DFT results

- Ba2CaSr3Te6 in C2/m: r²SCAN and r²SCAN+rVV10 optical dielectric constant 5.49, ionic part of the relative permittivity 5.80, refr. index 2.34, birefringence δ 0.004, sub-gap reflectivity R 0.161, electronic polarisability 65.8 Å³ per formula unit
- B6MnO18Sr6Y in P-1: HSE optical dielectric constant 3.08, refr. index 1.75, birefringence δ 0.063, sub-gap reflectivity R 0.075, electronic polarisability 38.5 Å³ per formula unit
- HfTiO4 in P21212: r²SCAN optical dielectric constant 5.52, ionic part of the relative permittivity 56.8, refr. index 2.35, birefringence δ 0.125, sub-gap reflectivity R 0.162, electronic polarisability 9.67 Å³ per formula unit; vs experiment: HfTiO4 (orthorhombic, Pbcn): refractive index = 2.2 (film, at 550 nm, annealed, XPS Hf:Ti 0.38:0.62)
- AlBa4O8Sb in Cmmm: r²SCAN optical dielectric constant 3.91, ionic part of the relative permittivity 14.1, refr. index 1.98, birefringence δ 0.006, sub-gap reflectivity R 0.108, electronic polarisability 25.3 Å³ per formula unit
- Sr2CuO2F in R-3m: HSE optical dielectric constant 3.10, refr. index 1.76, birefringence δ 0.118, sub-gap reflectivity R 0.076, electronic polarisability 10.8 Å³ per formula unit
- brownmillerite-type Ca2FeGaO5: r²SCAN+U and HSE06 optical dielectric constant 3.92, ionic part of the relative permittivity 11.8, refr. index 1.98, birefringence δ 0.083, sub-gap reflectivity R 0.108, electronic polarisability 13.0 Å³ per formula unit
- Cl7InY2 in Pnma: r²SCAN and r²SCAN+rVV10 (remark: has imaginary modes) optical dielectric constant 3.51, refr. index 1.87, birefringence δ 0.065, sub-gap reflectivity R 0.092, electronic polarisability 29.3 Å³ per formula unit, ωLO,max 299 cm-1
- Ba2NdO6Sb in Fm-3m: r²SCAN (remark: has imaginary modes) optical dielectric constant 4.00, refr. index 2.00, birefringence δ 0.000, sub-gap reflectivity R 0.111, electronic polarisability 19.0 Å³ per formula unit, ωLO,max 717 cm-1
- Ba3Zr2MoO9 in C2/m: HSE optical dielectric constant 4.77, refr. index 2.18, birefringence δ 0.022, sub-gap reflectivity R 0.138, electronic polarisability 28.8 Å³ per formula unit
- RhSnV in F-43m: HSE optical dielectric constant 24.8, refr. index 4.98, birefringence δ 0.000, sub-gap reflectivity R 0.443, electronic polarisability 11.5 Å³ per formula unit
- Y2GeO5 in Pnma: r²SCAN optical dielectric constant 3.71, ionic part of the relative permittivity 9.07, refr. index 1.93, birefringence δ 0.033, sub-gap reflectivity R 0.100, electronic polarisability 11.8 Å³ per formula unit; vs experiment: Y2GeO5 (phase not stated): refractive index = 1.848
- BaBe2N2 in I4/mcm: HSE optical dielectric constant 4.81, refr. index 2.19, birefringence δ 0.063, sub-gap reflectivity R 0.140, electronic polarisability 8.98 Å³ per formula unit
- La4O9Sr3 in Cc: HSE optical dielectric constant 3.96, refr. index 1.99, birefringence δ 0.010, sub-gap reflectivity R 0.110, electronic polarisability 30.9 Å³ per formula unit
- Tm2Cu(SO4)2(TeO3)2 in P-1: r²SCAN and HSE06 optical dielectric constant 3.32, ionic part of the relative permittivity 6.13, refr. index 1.82, birefringence δ 0.117, sub-gap reflectivity R 0.085, electronic polarisability 28.4 Å³ per formula unit
- NbO4Sc in Pnc2: HSE optical dielectric constant 4.61, refr. index 2.15, birefringence δ 0.106, sub-gap reflectivity R 0.133, electronic polarisability 9.14 Å³ per formula unit
- AlO4V in Cmcm: HSE optical dielectric constant 3.69, refr. index 1.92, birefringence δ 0.060, sub-gap reflectivity R 0.099, electronic polarisability 7.29 Å³ per formula unit